DFT results

Within r²SCAN, tetragonal Cs<sub>2</sub>AlF<sub>7</sub> (P4/mmm) is found to have a volume of 17 Å³/atom.
triclinic Hg<sub>7</sub>O<sub>6</sub>Cl<sub>2</sub> (P-1) was studied in r2SCAN+D4, where its volume equals 19 Å³/atom.
Within r2SCAN+U, cubic ordered Ba<sub>0.5</sub>Sr<sub>0.5</sub>MnO<sub>3</sub> (Fm-3m) is found to have a volume of 11 Å³/atom.
Within r²SCAN, orthorhombic PdPtB (Fdd2) is found to have a volume of 13 Å³/atom.